First-principles data

Calculations on ordered LaHf0.5Zr0.5Ge in C2/m, No. 12 with optB88-vdW (remark: doubtful: it includes the strain energy of another functional's geometry) yield an excess enthalpy over a mechanical mixture of I4/mmm LaZrGe and I4/mmm LaHfGe of 0.321 meV per atom.